Q: What does SevenNet-0 (machine-learned potential) give for RuRh3 (space group P4/mmm)?
A: The G_Hill is 55.79 GPa, the VRH Young's modulus is 155.9 GPa, the single-crystal elastic constant C11 is 344.6 GPa, the single-crystal elastic constant C12 is 190.9 GPa, the single-crystal elastic constant C13 is 229.9 GPa and the single-crystal elastic constant C33 is 286.0 GPa.

Task: estimate the HSE12s result for Au₂Ni₃Sn₂ (space group R3̄m, #166).
Answer: computed bandgap energy 0.00 eV

Q: What does GLLB-SC give for MgPbSnSe3 (space group P3m1)?
A: The computed Eg (direct) is 0.755 eV.

Q: What does HSE06 hybrid DFT give for the neutral H interstitial in W₃MoS₃Te₅ (space group P1, #1) (24-atom supercell, referenced to the pure elements) (remark: doubtful: it includes the strain energy of another functional's geometry)?
A: The E_f is 0.99 eV.

Q: What does r2SCAN meta-GGA give for a neutral Mg vacancy in MgZn₃Se₃Te (space group Amm2, #38) (32-atom supercell, referenced to the pure elements)?
A: The E_f is 4.84 eV.

Q: What does PET-OMat-S (machine-learned potential) give for Ti₃Pt₂NiAl₃ (space group P6̄2m, #189)?
A: The atomic volume is 15.3 Å3/atom.

Q: What does r²SCAN+D3(BJ) give for a neutral S vacancy (site 3 of 4) in Hf3VS8 (space group P2/m) (24-atom cell)?
A: The density of electronic states g(E) within roughly 0.4 eV on either side of the Fermi level is 0.355 states/eV per atom, the spin polarisation of the electronic states near the Fermi level is 49.22 % and the max. atomic spin moment ms is 1.383 μ_B.

Task: estimate the HSE06 hybrid DFT result for Hf₂Ta₅NbC₆ (space group R3m, #160) (intermediate pair).
Answer: density of electronic states g(E) within roughly 0.4 eV on either side of the Fermi level 0.326 states/eV per atom

Q: What does GGA-PBEsol give for a Sn dopant on a Ge site in Mg₂Ir₅B₂Ge (space group P4/mbm, #127) (1-in-4 replacement)?
A: The density of electronic states g(E) within roughly 0.4 eV on either side of the Fermi level is 0.170 states/eV per atom.

Task: estimate the HSE06 hybrid DFT result for rhombohedral strontium uranate (remark: doubtful).
Answer: effective mass of electrons 3.23 m_e

Q: What does r2SCAN meta-GGA give for the (100) facet of YbCuAs₂ (space group P4/nmm, #129) (slab thickness = 9.7 Å)?
A: The vacuum work function is 4.42 eV.

Task: estimate the GGA-PBEsol result for the (11-20) surface of Na4HgP2 (space group R-3m) (7.5 Å film).
Answer: E_surf 0.42 J/m^2